{"formula": "(100) surface of α-PbO2-type (Pbcn) TiO2", "case": "with H2O at Δμ = -1.0 eV (relative to the free molecule, 0 K), most stable termination located", "xc": "r²SCAN+rVV10", "remark": "not checked against measurements", "θ_H2O [H2O per nm²]": 3.7}